First-principles data

formula; system; functional; remark; result
carbon dangling bond (three silicon neighbors) with added fluorine near the interface between Al2O3 and the (0001) face of 4H-SiC; depth 1.0 Å in the 4H-SiC, Al2O3 on C-face (000-1), interface 2; DFT (r2SCAN); "one site in one model; a lower structure may be missing; the passivant doesn't stay bonded at the defect; the defect moves or rebonds away from this site; its depth differs with its charge; the same calculation in HSE06 missed its lab check"; 0/-1 trap level above the valence band edge of 4H-SiC 0.32 eV
tetragonal P4mm PbZr0.5Ti0.5O3(001) ferroelectric capacitor with Pt(001) electrodes under short-circuit boundary conditions; 16 cation planes thick, ending in (Zr,Ti)O2 below and PbO above, ordered alloy, fcc Pt strained to fit the film, abrupt single-domain model; RPBE on r²SCAN+rVV10 geometries; "not checked against measurements; such voltages were far off in lab checks, mostly with the wrong sign"; built-in voltage Vbi (top minus bottom electron barrier, D = 0) 0.43 V
CoSi2(111) without adsorbates, its outer trilayer consisting of one Co plane between two Si planes; Cl atom (bonded to Mo) of intact adsorbed MoCl5, at a coverage of 0.91/nm²; RPBE ΔSCF on r²SCAN+rVV10 geometries; "its lab check passed, but had no case like this; at best metastable, as a reacted form is lower; a charge-transfer final state, so the main line may lie higher"; EB(Cl 2p3/2) (EF = 0, calibrated to one experimental line) 197.31 eV
zinc blende ZnS; Cl_S–H_i, charge 0, C2v symmetry, local vibrational mode: the highest of 4, an asymmetric Zn-H-Zn stretch; PBEsol at r²SCAN's lattice; rough, as the stretch pulls hard on its neighbours; vibrational wavenumber in the harmonic approximation using a cell with 64 sites and a single k point 1568 1/cm